Simulation summary

According to DFT-LDA, a 2D slab of 1T-hafnium disulfide (N = 3 layers) has an ionization energy of 6.51 eV.
According to r2SCAN meta-GGA, BaAlSnH (space group P3m1) has a V/N of 24.6 Å³ per atom.